First-principles data

At the DFT-PBE level, hexagonal titanium diboride shows a lowest ω_opt(Γ) (< 0 if imaginary) of 510.6 cm-1.

At the DFT (LDA) level, LiAlSi (space group F4̄3m) (+1% (110) biaxial strain) shows a lowest ω_opt(Γ) (< 0 if imaginary) of 354.7 cm-1.